## RbAuPuTe3 (space group Cmcm)
r2SCAN+rVV10 results
principal EFG component V_zz at the Au site: -5.16 ×10²¹ V/m²
η of the EFG at Au: 0.26